- Hf2TaSe6 [R-3]: SCAN+rVV10 V/N 23.9 Å3/atom
- TiPtGa [P63/mmc], (11-20) surface, 8.7 Å film: TM density of states N(E) averaged over approximately E_F ± 0.2 eV 0.834 states/eV per atom
- CuI2O6 [P21], fluorine-for-oxygen substitution (FO) (site 3 of 6), 1/24 substitution: r2SCAN lattice parameter a 5.610 Å, b 5.064 Å, c 9.333 Å, mean dopant–neighbour distance over the 2 closest atoms 2.083 Å, lattice volume change on a per-atom basis 0.098 %
- AgCdInSe3 [Cm], (010) slab, 10.7-Å-thick slab: PBEsol+D3(BJ) ionization potential 5.46 eV